Calculated properties

According to r2SCAN, Ag5Zn in Cm has an ε1 at 633 nm of -22 and an imaginary part of the dielectric function at 633 nm of 6.8.
According to r2SCAN, La4RuIn in F-43m has a DOS at EF of 0.71 per eV per atom.
At the r2SCAN level, Ca3Pd3Ga8 in C2/m shows a calculated VBM–CBM gap of 0.0 eV.
At the r2SCAN level, Ni2FeSe4 in C2/m shows a saturation magnetic polarisation Js of 0.16 T and a spin polarization P at the Fermi energy of -62 %.
According to r2SCAN, La6YMg in P4/mmm has a worst-axis ρ0λ of 28.3 ×10⁻¹⁶ Ω m².
According to r2SCAN, Na4MgU3N8 in R-3m has an electric field gradient Vzz at Mg of 1.17 ×10²¹ V/m², an asymmetry parameter of the electric field gradient at Mg of 0.00, a modulus of the magnesium nuclear quadrupole coupling e²Qq/h of 5.61 MHz, a highest pure quadrupole resonance frequency of magnesium of 1.68 MHz, an electric field gradient Vzz at U of 74.8 ×10²¹ V/m² and an asymmetry parameter of the electric field gradient at U of 0.68.
At the r2SCAN level, Sc2FeSn6 in Cmmm shows a worst-axis ρ0λ of 38.2 ×10⁻¹⁶ Ω m².
According to r2SCAN+U, PuTiO5 in C2/m has a first-neighbor distance r(Pu–O) of 1.82 Å and a first-neighbor distance r(Ti–O) of 1.86 Å.